According to r2SCAN+rVV10, HNEtMe adsorbed on bare Ge(100), with buckled dimers (p(2×2)) (non-dissociative adsorption, θ = 0.78 nm⁻²) has a shortest interfacial N-Ge bond, adsorbate N to substrate Ge of 2.09 Å, a largest change in carbon-nitrogen bond length on adsorption of 0.033 Å and a largest change in carbon-hydrogen bond length on adsorption of -0.013 Å.